crystal & case & method & shortest Hf-Pt bond length between adsorbate and surface [Å] \\
\hline
Hf(NEtMe)4 adsorbed on bare Pt(111) & coverage 0.60 × 10¹⁴ cm⁻², molecular state & rev-vdW-DF2 & 2.84 \\